When Cs2I (Pnma) is calculated with PBE, the calculated bandgap energy is 0.00 eV.